Computed values

Task: estimate the GGA-PBEsol result for a Cu_Pt (q = 0) center (site 4 of 5) in Cu6Pt5 (P1) (33-atom supercell, Pt-rich conditions).
Answer: defect formation energy 0.2 eV

Q: What does GGA-PBEsol give for a Cs_i (q = 0) center in AuCs4Br3 (Cmmm) (pure-element reservoirs, 32-atom supercell)?
A: The defect formation energy is 1.3 eV.

Task: estimate the HSE06 hybrid DFT result for a V_Se (q = 0) center (site 5 of 5) in Cd10SSe5Te4 (P1) (pure-element reservoirs, 40-atom supercell) (remark: doubtful: it includes the strain energy of another functional's geometry).
Answer: defect formation energy 2.8 eV

Task: estimate the r2SCAN+D3(BJ)+SOC result for a F_i (q = 0) center in Pt2Hf2Se5Te3 (Pm) (pure-element reservoirs, 24-atom supercell) (remark: doubtful: it includes the strain energy of another functional's geometry).
Answer: defect formation energy -2.2 eV

Task: estimate the r2SCAN meta-GGA result for a V_Ni (q = 0) center (next to 5 Au, 3 In and 3 Ni) in In3Au3Ni3Pd (P3m1) (pure-element reservoirs, 30-atom supercell).
Answer: defect formation energy 0.4 eV

Q: What does HSE06 hybrid DFT give for a V_Ge (q = 0) center in Sr3GeO5 (P-43m) (pure-element reservoirs, 36-atom supercell)?
A: The defect formation energy is 10.4 eV.

Q: What does r2SCAN+SOC give for a V_Mg (q = 0) center (site 3 of 5) in GaInMg14 (P4/mmm) (pure-element reservoirs, 64-atom supercell) (remark: doubtful: it includes the strain energy of another functional's geometry)?
A: The defect formation energy is 0.5 eV.

Q: What does r2SCAN meta-GGA give for a Li_i (q = 0) center in Cs3H2F (P-3m1) (pure-element reservoirs, 24-atom supercell)?
A: The defect formation energy is 1.1 eV.